1. hexagonal MnAl₆Si₂ in No. 189: r²SCAN EFG Vzz (Mn) 4.55 ×10²¹ V/m², EFG asymmetry parameter η at the Mn site 0.03, magnitude of the Mn quadrupole coupling constant 36.3 MHz, highest-frequency Mn NQR line 10.9 MHz, EFG Vzz (Si) 2.18 ×10²¹ V/m², EFG asymmetry parameter η at the Si site 0.03